a collision-limit estimate on ωB97M-V//PBE0-D3(BJ) predicts that the gas-phase reaction SnCl3(OtBu) → SnCl3 + OtBu (remark: not checked against measurements) has a log10 of the upper limit to the high-pressure-limit rate constant (s⁻¹) at 200 °C of -14.7, a log10 of the upper limit to the high-pressure-limit rate constant (s⁻¹) at 300 °C of -8.7 and a log10 of the upper limit to the high-pressure-limit rate constant (s⁻¹) at 400 °C of -4.5.